DFT results

* CO2 (space group Fm-3m): LDA density of electronic states g(E) within roughly 0.2 eV on either side of the Fermi level 0.556 states/eV per atom, ⟨v_F⟩ 4.148 10⁵ m/s, energy relative to the P42/mnm phase 3364 meV atom⁻¹